First-principles data

1. diamond cubic Si (Fd-3m), Bi on Si's site, charge 0, spin 1/2, about Td symmetry, nucleus: Si with 4 Si at 2.36 Å, 6.8 Å from the atom with the most spin, mean of 4 alike: r²SCAN on HSE06 geometries (remark: the cell is far too small for this state; the isotropic part lacks core polarization) isotropic ²⁹Si hyperfine coupling a -6.03 MHz, axial ²⁹Si hyperfine coupling b (A∥ = a + 2b) -0.16 MHz
2. a-SiO2/a-InGaZnO4 stack, Si atom (bonded to 3 O at 1.56 to 1.59 Å; 4.1 Å from the defect's centre; 0.6 Å into the amorphous SiO2 from the interface) at an O vacancy with added S (charge +6; 2.8 Å into the amorphous InGaZnO4 from the interface) in a stack: PBEsol ΔSCF on HSE06 geometries (remark: atoms' shifts narrowly missed their lab check; one small model of the interface; includes a wider rearrangement of the stack; an unsure alignment; atoms move off their sites; the passivant doesn't stay bonded at the defect; the frozen core made Si's shifts 12% too large in test molecules) core-level Si 2p binding-energy shift (relative to the mean line inside the amorphous SiO2 without the defect) 1.04 eV, initial-state part of the Si 2p shift (relative to the mean line inside the amorphous SiO2 without the defect) 1.58 eV, final-state (screening) part of the Si 2p shift (relative to the mean line inside the amorphous SiO2 without the defect) -0.54 eV
3. gaseous GeMe3(OMe), name: methoxytrimethylgermane: G0W0@ωB97X-D3(BJ)//ωB97X-D3(BJ) binding energy of occupied level 7 (counted from the highest, with levels of like energy grouped) 14.8 eV, binding energy of occupied level 8 (counted from the highest, with levels of like energy grouped) 15.1 eV, binding energy of occupied level 9 (counted from the highest, with levels of like energy grouped) 15.2 eV, binding energy of occupied level 10 (counted from the highest, with levels of like energy grouped) 16.9 eV
4. clean Ru(0001) surface, C atom (bonded to 3 H and B, and to Ru of the surface; one of 3 alike) of intact adsorbed BMe3, coverage 0.99 per nm²: r²SCAN+rVV10 shortest bond length C-H 1.09 Å, longest bond length C-H 1.16 Å, bond length C-B 1.62 Å, bond length C-Ru (to the surface) 2.38 Å, height above the adsorbate-free surface's top heavy atom 2.4 Å
5. amorphous In-Zn-O with In:Zn = 1:3, O atom (bonded to 2 In and 2 Zn; 2.89 Å from the defect) at an O vacancy with one H 2.4 Å away (charge -1; as H on metal; the missing O was bonded to 1 In and 3 Zn; the metals nearest to the vacant site are In at 1.7 Å, Zn at 1.8 Å, Zn at 2.0 Å, Zn at 2.3 Å and In at 3.3 Å): DFT (r2SCAN) (remark: not checked against measurements; a learned potential made the glass; it may ionize in a larger cell; metals trap two of the electrons, and in HSE06 such forms are almost never as stable as charge +1; without the cell's charged background, about 0.2 eV higher per unit of positive charge; with the core hole its sign may differ) initial-state O 1s binding-energy shift (relative to its element's mean in the defect-free film) 0.44 eV, initial-state O 1s binding-energy shift (relative to the same atom without the defect) -0.09 eV
6. Zn2SnO4 (P4122) doped with 3.1×10^21 cm^-3 Al on Zn sites (12.5% substitution), periodic array of neutral dopants, site beside 6 O, at the undoped r2SCAN lattice, no spin-orbit coupling: LAK on r²SCAN geometries (remark: not checked against measurements) Fermi level above the conduction band edge (undoped host with as many electrons in rigid bands) 1.902 eV, density of states at the Fermi level (undoped host with as many electrons in rigid bands) 3.5e+21 per eV per cm³
7. amorphous Al2O3 with a surface F coverage of 7.2 nm⁻², etch step *AlF2 + *O + HF(g) + H2O(g) → *AlF2-F + *O-H + H2O(g), where F is shared with Al (HF splitting its H-F bond over AlF2 and O, with H2O as the proton's relay), at a site with one Al that starts bonded to F at 1.65, F at 1.72, O at 1.79 and O at 1.82 Å, 1.11 nm² cell: RPBE//r²SCAN+rVV10 (remark: not checked against measurements; a better way to the gas may need less; a higher saddle may lie on the way; one patch of a glass that a learned potential made; one site of one small amorphous model; other bonds change too; the barrier may be largely the molecule's release from another site; the molecule first splits at other atoms; the saddle covers only a later part of the step; the surface is metastable, as it has a lower form) overall barrier (largest rise from any state to a later one, desorption included) 1.02 eV
8. (0001) face of beta-Si3N4 bearing 6.0 OH and 6.0 NH species per square nanometre, C atom (bonded to 3 H and C; C-C 1.53 Å; one of 2 alike) of intact adsorbed AlEt3, coverage 0.67 per nm²: r²SCAN ΔSCF on r²SCAN+rVV10 geometries (remark: not checked against measurements; the surface is metastable, as it has a lower form) core-level C 1s binding-energy shift (relative to C bonded to 3 H and C in gaseous AlEt3) -0.62 eV, initial-state part of the C 1s shift (relative to C bonded to 3 H and C in gaseous AlEt3) 0.14 eV, final-state (screening) part of the C 1s shift (relative to C bonded to 3 H and C in gaseous AlEt3) -0.76 eV
9. a-InGaZnO (In:Ga:Zn = 5:1:6), O atom (bonded to 2 In and 2 Zn; 3.24 Å from the defect) at an O vacancy (charge +2; the missing O was bonded to 3 In; nearest metals In at 2.1 Å, In at 2.3 Å, In at 2.4 Å, In at 3.0 Å and In at 3.2 Å): LAK on r²SCAN geometries (remark: such values missed their lab check; a learned potential made the glass) quadrupole coupling C_Q of ¹⁷O -1.95 MHz
10. an O vacancy near the interface of amorphous La2O3 on amorphous SiO2, 4.0 Å into the amorphous La2O3 from interface 2, at a site bonded to 4 La: DFT (r2SCAN) (remark: one site in one model; the defect moves or rebonds away from this site; not converged with the cell's size; a lower structure may be missing; the same calculation in HSE06 missed its lab check) effective correlation energy U (charge +1) 0.75 eV
11. gas-phase IrCl3 + CH4 → IrH(CH3)Cl3 oxidative addition transition state, triplet path: ωB97X-D3(BJ) magnitude of the imaginary frequency 714 cm-1, total Hirshfeld charge on the first reactant's atoms -0.15 e, net spin population on the first reactant's atoms 1.86
12. InAs(110) surface, no adsorbates or surface termination groups, reaction AlMe3 → AlMe2* + Me* (dissociative adsorption), 1.57 nm² cell: r²SCAN+rVV10 Bader charge of the reacting In atom at the transition state 0.92 e, Bader charge of the reacting As atom at the transition state -1.26 e, Bader charge of the reacting Al atom at the transition state 2.29 e, Bader charge of the reacting C atom at the transition state -0.45 e
13. interfacial diffusion of C at the Cu(111)/W(110) coincidence interface, matched at 10:8 surface cells, rotated by 5.3°, W strained by -0.3% and -2.3%: DFT (PBEsol) (remark: the same calculation in r2SCAN missed its lab check; an idealized interface) activation energy including any defect formation (along [-101]) 1.35 eV, activation energy including any defect formation (along [1-21]) 1.29 eV, activation energy in the easiest direction minus the bulk's 0.09 eV, activation energy in the easiest direction minus the bulk's, plus the segregation energy -1.76 eV
14. monoclinic HfO2 (P21/c), Sr on Hf's site next to Ta on Hf's site, charge 0, spin 1/2, about C1 symmetry, nucleus: Sr with 7 O at 2.32 to 2.47 Å, part of the defect, 2.37 Å from the atom with the most spin: PBEsol on HSE06 geometries (remark: the sign means little, as η is near 1) quadrupole coupling eQVzz/h of ⁸⁷Sr 67.2 MHz
15. H interstitial in amorphous In-Mg-Zn-O (In:Mg:Zn = 3:1:2), charge +1, as a hydroxyl whose O is bonded to In at 2.20 Å, In at 2.22 Å, Mg at 2.22 Å, with the next O 2.03 Å from H: DFT (r2SCAN) (remark: a learned potential made the glass; this method's wavenumbers just missed their lab check) harmonic O-H stretch wavenumber 3486 cm-1, O-H bond length 0.978 Å, Bader charge of H 0.59 e
16. gas-phase reaction Sn(CH3)4 + N2H4 → Sn(NH2NH)(CH3)3 + CH4: ωB97M-V//ωB97X-D3(BJ) (remark: this method missed its lab check on activation energies) activation enthalpy at 298 K (from separated reactants, singlet path) 165.8 kJ/mol
17. a-InGaZnO (In:Ga:Zn = 1:4:1), O atom (neighbours Ga at 1.91 Å (which has 4 O), Ga at 1.94 Å (5 O), Ga at 2.04 Å (5 O), In at 2.51 Å (6 O); 2.64 Å from the defect) at an O vacancy holding one H (charge +1; as H on metal; the missing O was bonded to 2 Ga; nearest metals Ga at 1.8 Å, Ga at 2.4 Å, Zn at 2.7 Å, Ga at 2.9 Å and Zn at 3.0 Å): LAK ΔSCF on r²SCAN geometries (remark: not checked against measurements; a learned potential made the glass; without the cell's charged background, about 0.2 eV higher per unit of positive charge) core-level O 1s binding-energy shift (relative to its element's mean in the defect-free film) 0.82 eV
18. monoclinic (P21/c) HfO2 with Tb on 18.8% of the cation sites and compensating vacancies on 4.69% of the O sites, stress-free, one quasi-random Hf26Tb6O61 cell: DFT (r2SCAN) (remark: not checked against measurements) shortest edge of the pseudocubic cell 5.197 Å, middle edge of the pseudocubic cell 5.216 Å, longest edge of the pseudocubic cell 5.341 Å
19. reaction Ru(acac)2(CO)2* → Ru(acac)2(CO)* + CO* on Al-terminated RuAl(100) precovered with 22.3 Ru per nm², 1.61 nm² cell, acac: acetylacetonate: RPBE//rev-vdW-DF2 (remark: the program warned about an electronic state; the search may have missed a lower arrangement of the layer; the clean surface was searched harder than the layer; it binds differently on the clean surface) energy of the transition state less that on the clean surface, both relative to the gas -0.74 eV
20. outward migration of nitrogen at the Si/Ti-terminated (210) surface of TiSi, axes b < c < a, the most weakly bound atom of an adsorbed layer of 5.1 N atoms/nm² (5 per cell), with the others left on the surface, from its most stable site 2.15 to 4.3 Å deep to that up to 2.15 Å deep: r²SCAN+rVV10 + harmonic transition-state theory on rescaled rev-vdW-DF2 geometries and vibrations (remark: not checked against measurements) log10 of the rate constant in s⁻¹ (200 °C) 1.2, log10 of the rate constant in s⁻¹ (300 °C) 3.2, log10 of the rate constant in s⁻¹ (400 °C) 4.7
21. amorphous Ga-Zn-O with Ga:Zn = 5:1, O atom (of a hydroxyl; neighbours Ga at 1.92 Å (which has 5 O), Ga at 2.17 Å (5 O); H at 0.970 Å; 0.97 Å from the defect) at interstitial H (charge -1; as a hydroxyl; nearest metals Ga at 2.3 Å, Ga at 2.3 Å, Zn at 3.0 Å, Ga at 3.0 Å and Ga at 3.1 Å): LAK ΔSCF on r²SCAN geometries (remark: a learned potential made the glass; the structure isn't a minimum in HSE06; metals trap two of the electrons; without the cell's charged background, about 0.2 eV higher per unit of positive charge) core-level O 1s binding-energy shift (relative to its element's mean in the defect-free film) -0.02 eV
22. 4H-silicon carbide (P63mc), Al-for-C substitution, 4H polytype, hexagonal (h) C site, charge +4, 1 unpaired electron, Al relaxed off the site, like an interstitial beside a vacancy, no free-carrier scattering, 1e20 defects/cm³: r²SCAN + T-matrix and Boltzmann transport (remark: this method missed its lab check on dopants that give free carriers; the defect's scattering is probably a little low; leaves out scattering by the defect's spin or reorientation; rough, as its electronic state depends on the k-points) lattice thermal conductivity at 300 K (perpendicular to c) 132 W/(m K), lattice thermal conductivity at 300 K (along c) 118 W/(m K)
23. monolayer of GeSe isostructural with SnS, at +2% strain along the zigzag axis with the other axis held, in a form that is relaxed from a start with the two planes slid opposite ways, and the metals close together between the chalcogens, on the polar form's lattice: DFT (PBEsol) (remark: not checked against measurements; the gap closes, so it's sensitive to the k-mesh) energy relative to the polar form 165.75 meV per 4-atom cell
24. hydroxylated hexagonal La2O3(0001) with a surface OH concentration of 10.0 × 10¹⁴ cm⁻², O atom (in C4H13N2OZr; bonded to H and Zr; accepting an H bond from O) of the adsorbed product of the step O-Zr(NMe2)3* + H2O → O-Zr(NMe2)2(OH)* + HNMe2 (earlier: Zr(NMe2)4 binds at O-H and loses NMe2 as HNMe2), coverage 0.83 per nm²: r²SCAN ΔSCF on r²SCAN+rVV10 geometries (remark: not checked against measurements; one of several forms of this termination; the surface is metastable, as it has a lower form; the product may have lower forms; a little less sure, as it converged slowly) core-level O 1s binding-energy shift (relative to O bonded to 2 H in gaseous H2O) -5.61 eV, final-state (screening) part of the O 1s shift (relative to O bonded to 2 H in gaseous H2O) -3.04 eV
25. molybdenum (Mo) (Im-3m), Al_Mo + B_i defect complex, 108-site supercell, 1.96 Å apart, sharing 4 host neighbours, B beside 5 Mo: PBEsol on rescaled r²SCAN geometries (remark: not checked against measurements; too high if a lone guest has a lower form; the interaction reaches far, so further shells and periodic images may matter) binding energy (positive if they attract) 0.329 eV
26. reaction CH3NC(CH3)O* + O* → CH3C(O)NCH2* + OH* on the Co(0001) surface: RPBE//rev-vdW-DF2 (remark: not checked against measurements) reaction energy (each species adsorbed separately) 0.46 eV
27. ZB gallium arsenide, As vacancy complexed with a Be-for-Ga substitution, charge 0, atom: Ga with 3 As at 2.50 to 2.62 Å and 1 Ga at 2.94 Å, 2.0 Å from the defect: r²SCAN ΔSCF (remark: such values missed their lab check, which had only other elements; one k-point can split like atoms by about 0.3 eV) core-level Ga 2p binding-energy shift (relative to the perfect crystal) -0.18 eV, initial-state part of the Ga 2p shift (relative to the perfect crystal) -0.06 eV, final-state (screening) part of the Ga 2p shift (relative to the perfect crystal) -0.12 eV
28. amorphous Ga-Zn-O with Ga:Zn = 1:5, O atom (neighbours Zn at 1.84 Å (which has 4 O), Zn at 1.88 Å (4 O), Zn at 1.89 Å (4 O); 3.46 Å from the defect) at an O vacancy holding one H (charge -1; as H on metal; the missing O was bonded to 4 Zn; nearest metals Zn at 1.6 Å, Zn at 1.8 Å, Zn at 2.1 Å, Zn at 2.3 Å and Zn at 3.1 Å): LAK ΔSCF on r²SCAN geometries (remark: not checked against measurements; a learned potential made the glass; it may ionize in a larger cell; metals trap two of the electrons, and in HSE06 such forms are almost never as stable as charge +1; without the cell's charged background, about 0.2 eV higher per unit of positive charge) core-level O 1s binding-energy shift (relative to its element's mean in the defect-free film) -0.73 eV
29. amorphous In-Ga-O with In:Ga = 1:5, O atom (bonded to 1 In and 2 Ga; 2.98 Å from the defect) at interstitial H (charge -1; as a hydroxyl; nearest metals Ga at 2.2 Å, Ga at 2.3 Å, In at 2.7 Å, Ga at 3.3 Å and Ga at 3.6 Å): DFT (r2SCAN) (remark: not checked against measurements; a learned potential made the glass; the structure isn't a minimum in HSE06; it may ionize in a larger cell; metals trap two of the electrons, and in HSE06 such forms are almost never as stable as charge +1; without the cell's charged background, about 0.2 eV higher per unit of positive charge; with the core hole its sign may differ) initial-state O 1s binding-energy shift (relative to its element's mean in the defect-free film) -0.19 eV, initial-state O 1s binding-energy shift (relative to the same atom without the defect) 0.03 eV
30. reaction of SnCl2 with SiHCl3 to form Sn(SiCl3)Cl and HCl in the gas phase: transition-state theory with Eckart tunneling on PBE0-D3(BJ)//ωB97X-D3(BJ) (remark: not checked against measurements) log10 of the rate constant in cm³ molecule⁻¹ s⁻¹ (100 °C, high-pressure limit) -30.3, log10 of the rate constant in cm³ molecule⁻¹ s⁻¹ (200 °C, high-pressure limit) -27.0, log10 of the rate constant in cm³ molecule⁻¹ s⁻¹ (300 °C, high-pressure limit) -24.8, log10 of the rate constant in cm³ molecule⁻¹ s⁻¹ (400 °C, high-pressure limit) -23.2
31. HCOOH* dissociation into HCO* and OH* on Ir(111) with 2.9 preadsorbed PF3 per nm², 1.03 nm² cell: RPBE//rev-vdW-DF2 activation barrier from the adsorbed reactant 0.77 eV, reverse activation barrier from the separately adsorbed products 0.28 eV, energy of the transition state less that on the clean surface, both relative to the gas 0.17 eV
32. beta-Ga2O3 (C2/m), Ti on Ga's site next to a vacancy of Ga, in its lowest form at each charge: DD-r²SCAN (remark: the spin is unsure; not checked against measurements) transition level above valence band (+1/0) 1.26 eV, pressure coefficient of the transition level's height above the valence band (+1/0) -21 meV/GPa, pressure coefficient of the transition level's depth below the conduction band (+1/0) 65 meV/GPa